At the DFT (PBE) level, GaBP2 in P-4m2 (remark: doubtful: it includes the strain energy of another functional's geometry) shows a ΔH$_{mix}$ relative to BP (F$\bar{4}$3m) and GaP (F$\bar{4}$3m) of 233.3 meV atom⁻¹.